When C10H8I2N2Pt (space group C2/c) (under 0.5 GPa pressure) is calculated with HSE06+D3, the calculated band-gap energy is 2.52 eV.
When Hg3BeTe4 (space group P-4m2) is calculated with DFT-PBEsol, the ΔE_f is -0.15 eV/atom.
We ran SevenNet-l3i5 (machine-learned potential) on BiLaRb2S4 (space group P2/m) (under 1 GPa pressure) and found that its mean atomic volume is 29.5 A^3/atom.
When Al5Ni3Pt2 (space group C2/m) (ε_biax = +1.5% in the (001) plane) is calculated with hybrid DFT (HSE06), the calculated band-gap energy is 0.00 eV.
When Te2Se (space group P63mc) (ε = +3% along [0001], all other strain components zero) is calculated with revM11, the calculated lowest direct band-gap energy E_dir is 4.531 eV.
When CoIrRu4 (space group P3m1) (-1.6% axial strain in the [11-20] direction) is calculated with DFT-PBEsol, the calculated band-gap energy is 0.00 eV.
When Ni3FeS4 (space group P-43m) is calculated with PET-OMat-S (machine-learned potential), the longitudinal wave velocity of the polycrystalline aggregate is 4.039 km/s, the transverse elastic wave velocity in the polycrystal is 2.082 km/s and the Θ_D (elastic) is 270.3 K.
When RhCs2Cl5 (space group P4/mmm) is calculated with DFT-PBEsol, the total magnetic moment per atom is 0.02 Bohr magnetons per atom.
We ran BEEF-vdW on GaBPAs (space group R3m) (ε_biax = -1.2% in the (0001) plane) (remark: without LO-TO splitting) and found that its top zone-centre optical mode is 699 cm⁻¹.
When HgS (space group R3m) is calculated with PBE0, the calculated band-gap energy is 0.96 eV. As measured, HgS (hexagonal, P3121) has a band gap of 2.0 eV (300 K).
We ran DFT-PBEsol on NbAlO4 (space group P21212) (+1% equibiaxial strain in (100), other strain components zero) and found that its E(ε) − E(0) is 2.757 meV atom⁻¹ and its average in-plane stress (σ_xx + σ_yy)/2 (tensile > 0) is 4.821 GPa.
When AlNb4GeC2 (space group P-6m2) is calculated with DFT (r2SCAN), the mean atomic volume is 14.5 A^3/atom.
We ran DFT (r2SCAN) on VBAsO (space group P4/nmm) and found that its ΔE_f is -0.58 eV/atom.
We ran mBJ on Al2Si2O7 (space group P21/c) and found that its calculated band-gap energy is 7.26 eV.
When NiTe5 (space group Cmmm) is calculated with DFT (r2SCAN), the calculated density is 6.245 g/cc, the average nearest-neighbor distance ⟨d_NN⟩ is 2.786 Å, the cell length a is 3.952 Å, the b is 15.55 Å, the lattice parameter c is 6.029 Å and the average Ni-site bond length (4 nearest neighbors) is 2.592 Å.
When PbZrTi2O7 (space group P21/m) is calculated with MS0, the calculated lowest direct band-gap energy E_dir is 2.998 eV.